First-principles data

## platinum germanide (Pt₅Ge) [#2]
HSE12s results
volume per atom: 15.1 Å^3/atom

## zinc silicide (ZnSi₃) [#187]
DFT-LDA results
volume per atom: 14.2 Å^3/atom

## InGa4As2Sb3 [Imm2]
HSE06 hybrid DFT results
volume per atom: 27.6 Å^3/atom

## In₄PN₂Sb [#115]
r²SCAN+SOC results
volume per atom: 22.0 Å^3/atom